Computed values

r²SCAN+rVV10 run on TiN(111) with a full monolayer of O at the next-layer N lattice sites and 1/3 ML H bonded to O, reaction Ru(tmm)(CO)3 → Ru(tmm)(CO)2* + CO (Ru(tmm)(CO)3 = tricarbonyl(trimethylenemethane)ruthenium) at a full inhibitor layer of 3-hexyne (bound by hexyne + H* → C6H11*; 3.1 per nm²), 1.62 nm² cell (remark: not checked against measurements; from a constrained structure, not a true saddle) finished: transition-state level, with the zero of energy at the separated reactants = 5.30 eV, barrier height measured from the adsorbed state = 5.75 eV, shift of the transition-state energy by the inhibitor, inhibited less uninhibited surface, each at its best site = 4.21 eV
transition-state theory on rev-vdW-DF2//r²SCAN+rVV10 run on clean Ru(0001) surface, reaction [C5H14NSi]* + HfCp(NMe2)3 → NMe2* + [C5H14NSi]Hf(C5H5)(NMe2)2* (HfCp(NMe2)3 = (cyclopentadienyl)tris(dimethylamido)hafnium) at a full inhibitor layer of (dimethylamino)trimethylsilane (bound by SiMe3(NMe2) → SiC5H14N* + ½ H2; 1.9 per nm²), 1.57 nm² cell, gas at 10 Pa (remark: not checked against measurements; from a constrained structure, not a true saddle; with estimated vibrations) finished: base-10 logarithm of the unimolecular rate constant from the adsorbed state in s⁻¹ at 250 °C = -22.2
transition-state theory on r²SCAN+rVV10 run on clean Mo(110) surface, reaction Si(OH)(OtBu)3 → Si(OtBu)3* + OH* (Si(OH)(OtBu)3 = tris(tert-butoxy)(hydroxy)silane) at a full inhibitor layer of (dimethylamino)trimethylsilane (bound by SiMe3(NMe2) → SiC5H14N* + ½ H2; 2.0 per nm²), 1.54 nm² cell, gas at 10 Pa (remark: not checked against measurements; a product has no bond to the surface, and might desorb; from a constrained structure, not a true saddle; other bonds change too; the inhibitors move aside, over an unknown barrier; with estimated vibrations) finished: log10 of the reverse rate constant in s⁻¹ at 250 °C = -10.6
r²SCAN+rVV10 run on bare cubic TaN(100), distorted, reaction HfCl4 → HfCl4* (between the inhibitors) at a full inhibitor layer of 3-hexyne (bound by hexyne → C6H9* + ½ H2; 3.2 per nm²), less one molecule per cell,, 1.54 nm² cell (remark: not checked against measurements; its electronic state is in doubt; the ideal slab's distortion is peculiar to this cell; the top may be a constrained point on the way into the layer) finished: transition-state level, with the zero of energy at the separated reactants = -0.61 eV, barrier height measured from the adsorbed state = 0.62 eV
transition-state theory on r²SCAN+rVV10 run on a-HfO2 with a surface OH coverage of 6.7 per nm², Ge2H6 adsorbed, 1.19 nm² cell (remark: not checked against measurements; one patch of a glass that a learned potential made) finished: Arrhenius parameter E_a of molecular desorption at 250 °C = 0.52 eV, log10 of the prefactor of molecular desorption in s⁻¹ at 250 °C = 15.4, log10 of the molecular desorption rate constant in s⁻¹ at 150 °C = 9.3, log10 of the molecular desorption rate constant in s⁻¹ at 250 °C = 10.5, log10 of the molecular desorption rate constant in s⁻¹ at 350 °C = 11.3, log10 of the molecular desorption rate constant in s⁻¹ at 450 °C = 11.8
optB88-vdW//r²SCAN+rVV10 run on clean W(110) surface, H2 adsorbed on a full inhibitor layer of butyl(dimethylamino)dimethylsilane (bound by SiMe2(nBu)(NMe2) → SiC8H20N* + ½ H2; 2.0 per nm²), 1.48 nm² cell (remark: r2SCAN+rVV10 missed its lab check on layers' densities and losses) finished: energy of molecular adsorption, with negative values meaning bound = -0.12 eV
transition-state theory on rev-vdW-DF2//r²SCAN+rVV10 run on (101)-oriented α-cristobalite SiO2 capped with 4.9 OCH3 per nm² of surface, reaction HfCl4 → HfCl3* + Cl* (opening one of the surface's Si-O bonds), 1.63 nm² cell, gas at 10 Pa (remark: this method missed its lab check on sticking probabilities; a higher saddle may lie on the way; with estimated vibrations) finished: base-10 logarithm of the unimolecular rate constant from the adsorbed state in s⁻¹ at 250 °C = -4.9
rev-vdW-DF2//r²SCAN+rVV10 run on clean Co(0001) surface, reaction C4H7O* + H2 → butanal + H* at a full inhibitor layer of butanal (bound by butanal → C4H7O* + ½ H2; 6.1 per nm²), 1.47 nm² cell (remark: r2SCAN+rVV10 missed its lab check on layers' densities and losses; the reference surface relaxed to a lower form; the surface rearranged as it relaxed) finished: energy of the separated products relative to the separated reactants = 0.03 eV, E(separated products) − E(separated reactants), with the surface annealed = -0.01 eV
transition-state theory on optB88-vdW//r²SCAN+rVV10 run on wurtzite CoO(0001) with 5.7 bridging OH per nm² (a model of cobalt's native oxide), carrying the product of MoOF4 → MoOF3* + F*, reaction MoOF3* + H2 → MoHF3(OH)*, 1.40 nm² cell, gas at 10 Pa (remark: not checked against measurements; the precursor's own reaction is doubtful; the product can fall back, so it assumes a further step that takes 1 s; this method nearly closes the oxide's gap; with estimated vibrations) finished: log10(net TOF / s⁻¹) at 150 °C, without competing reactions = -21.6, log10(net TOF / s⁻¹) at 250 °C, without competing reactions = -19.5, log10(net TOF / s⁻¹) at 350 °C, without competing reactions = -18.1, log10(net TOF / s⁻¹) at 450 °C, without competing reactions = -17.1
transition-state theory on rev-vdW-DF2//r²SCAN+rVV10 run on Si(110):H with one Si–H bond per top-layer atom, reaction Si-H* + Hf(NEtMe)4 → Si-Hf(NEtMe)3* + HNEtMe (Hf(NEtMe)4 = tetrakis(ethylmethylamido)hafnium), 1.25 nm² cell, gas at 10 Pa (remark: this method missed its lab check on sticking probabilities; a higher saddle may lie on the way; crowded by its periodic images) finished: log10(net TOF / s⁻¹) at 150 °C, without competing reactions = -3.5, log10(net TOF / s⁻¹) at 250 °C, without competing reactions = -3.4, log10(net TOF / s⁻¹) at 350 °C, without competing reactions = -3.3, log10(net TOF / s⁻¹) at 450 °C, without competing reactions = -3.2
ωB97M-V//r²SCAN+rVV10 run on hexagonal-phase La2O3(0001) hydroxylated to 10.0 OH groups/nm², reaction HfCp(NMe2)3 → Hf(C5H5)(NMe2)2* + NMe2* (HfCp(NMe2)3 = (cyclopentadienyl)tris(dimethylamido)hafnium), 1.20 nm² cell (remark: not checked against measurements; the slab has a lower form; the surface has many forms, and lower ones may exist) finished: ΔE_r for forming the adsorbed products from the non-interacting reactants = -2.18 eV
r²SCAN+rVV10 run on fully H-covered 4H-SiC(0001) with one adatom on each top Si site, reaction Si-H* + Ru(PhEt)(Et-chd) → Si-Ru(Et-chd)(PhEt·H)* (Ru(PhEt)(Et-chd) = (1-ethyl-1,4-cyclohexadiene)(ethylbenzene)ruthenium), 0.98 nm² cell (remark: not checked against measurements; on the hexagonally stacked one of this polytype's two terraces) finished: ΔE_r for forming the adsorbed products from the non-interacting reactants = 1.74 eV